DFT results

formula	symmetry	functional	real part of the refractive index at 589 nm with the electric field perpendicular to c	c-axis refractive index at 589 nm
YAg(SeO<sub>4</sub>)<sub>2</sub>	R-3	r2SCAN shifted to the HSE06 gap	1.80	1.83